DFT results

1. ZrSe5 (Cmcm), (010) surface: r²SCAN+D4 specific surface energy 0.1 J/m^2
2. Ti4NiAl11 (#99): r²SCAN mass density 3.73 g/cm³, formation energy with respect to competing phases 58 meV per atom, cohesive energy 4.36 eV per atom, D(E_F) 0.32 per eV per atom
3. CaV2O6 (C2/m): r²SCAN shear elastic modulus 29 GPa, Young's modulus E 68 GPa
4. Rb2Hg3Se4 (Ibam), (001) surface: r²SCAN+rVV10 specific surface energy 0.3 J/m^2
5. ordered Mg0.2Zn0.8Te (#156), (11-21) face: r²SCAN+rVV10 specific surface energy 0.5 J/m^2
6. In2(CN2)3 (R-3c), start: r²SCAN: G₀W₀@r²SCAN smallest direct energy gap from single-shot GW with r²SCAN orbitals and eigenvalues 4.26 eV, E_g,dir − E_g (G0W0 on r2SCAN) 0.00 eV
7. LaPt2Zn4 (P42/mnm), (100) surface: r²SCAN specific surface energy 1.2 J/m^2
8. ZnBe3Te4 (#215): HSE06 calculated smallest valence-to-conduction band separation at the same k-point 2.70 eV, calculated SOC-corrected band gap 2.39 eV
9. Zr2Ni2GaSb (#122), temperature: 300, doping: 20: r²SCAN with spin-orbit coupling electron m*_cond at n = 10²⁰ cm⁻³ and 300 K 0.71 m₀, n-type PF_max (300 K, τ = 10 fs) 15.6 μW/(cm K²), n-type PF_max (best axis, 300 K, τ = 10 fs) 16.7 μW/(cm K²), hole conductivity effective mass m*_c (p = 10²⁰ cm⁻³, T = 300 K) 1.51 m₀, maximum p-type power factor at 300 K (τ = 10 fs) 25.9 μW/(cm K²), best-axis power factor S²σ at optimal hole doping at 300 K for a relaxation time of 10 fs 33.6 μW/(cm K²)
10. Ti7Sn4 (#6), (10-1) face, slab: large: the study of adsorption in BEEF-vdW (on RPBE's structures) Bayesian error estimate σ for the adsorption energy of chlorine (BEEF-vdW) 0.22 eV, BEEF-vdW ensemble standard deviation of the OH adsorption energy 0.30 eV, standard deviation of E_ads(Cl) − E_ads(OH) over the BEEF-vdW ensemble 0.13 eV
11. LiVMoO6 (#11): HSE06 calculated smallest valence-to-conduction band separation at the same k-point 4.27 eV, mass density 3.91 g/cm³, formation energy with respect to competing phases 30 meV per atom
12. Cu2HgSiTeS3 (#8): r²SCAN+rVV10 ΔE_f -0.4 eV per atom
13. Bi3SbS6 (#11): r²SCAN+D4 magnetization M 0.0 μB per atom
14. LuAu2 (#139): r²SCAN ΔE_f -0.9 eV per atom
15. GaPO4 (#20), (110) face: r²SCAN specific surface energy 1.0 J/m^2
16. TiV2C2 (#71): PBEsol mass density 5.33 g/cm³, formation energy with respect to competing phases 6 meV per atom, D(E_F) 0.38 per eV per atom